DFT results

Task: estimate the RPBE//rev-vdW-DF2 result for the step in which adsorbed CH$_3$CN and adsorbed O react to give adsorbed CH$_2$CN and adsorbed OH on Co(0001).
Answer: activation barrier from the separately adsorbed reactants 1.40 eV

Task: estimate the HSE06 (relaxed in HSE06) result for the N-for-O substitution in amorphous In-Zn oxide with 2 In to every 1 Zn (at an O site originally bonded to Zn at 1.96 Å, Zn at 2.04 Å, In at 2.13 Å, In at 2.20 Å) (remark: a learned potential made the glass; not checked against measurements, and a related check on crystals missed; one site in one model).
Answer: effective correlation energy U -0.16 eV

Task: estimate the optB88-vdW//r2SCAN+rVV10 result for the reaction O-H* + HfCp(OMe)3 → O-Hf(C5H5)(OMe)2* + MeOH (HfCp(OMe)3 = (cyclopentadienyl)trimethoxohafnium) at a full inhibitor layer of bis(dimethylamino)dimethylsilane (bound by SiMe2(NMe2)2 + H* → SiC4H12N* + C2H7N; 1.7 per nm²) on amorphous HfO$_2$ film surface with an areal OH density of 6.7/nm² (1.19 nm² cell) (remark: not checked against measurements; includes a rearrangement of the surface; one patch of a glass that a learned potential made; the top may be a constrained point on the way into the layer).
Answer: transition-state energy (relative to the separated reactants) -0.18 eV and shift of the transition-state energy by the inhibitor (inhibited less uninhibited surface, each at its best site) 1.68 eV

Task: estimate the DD-PBE0 on r2SCAN+rVV10 geometries result for perovskite CaTiO3 ((001) film at +1% biaxial strain, space group P1) (remark: not checked against measurements).
Answer: theoretical band gap 4.00 eV